First-principles data

transition-state theory on rev-vdW-DF2//r²SCAN+rVV10 (no better than guessing on published processes) predicts that the initial uptake of Si2H6 with no inhibitor on bare Si0.5Ge0.5(100), with buckled dimers (p(2×2)) versus amorphous SiO2 with 4.1 OH per nm² (at 10 Pa precursor) (remark: this method missed its lab check on sticking probabilities; first steps on ideal surfaces, not a film's selectivity; one patch of a glass that a learned potential made; the limits are for a further step that takes 1 s or no time; the slab has a lower form; this approach missed its lab check on selectivity) has a lower limit of [log10 R_uptake(bare SiGe) − log10 R_uptake(SiO2)] at 400 °C of 6.5, a lower limit of [log10 R_uptake(bare SiGe) − log10 R_uptake(SiO2)] at 500 °C of 4.8, a lower limit of [log10 R_uptake(bare SiGe) − log10 R_uptake(SiO2)] at 600 °C of 3.9, an upper bound on log10 of the uptake rate ratio of bare SiGe to SiO2 at 400 °C of 9.2, an upper bound on log10 of the uptake rate ratio of bare SiGe to SiO2 at 500 °C of 8.0 and an upper bound on log10 of the uptake rate ratio of bare SiGe to SiO2 at 600 °C of 7.1.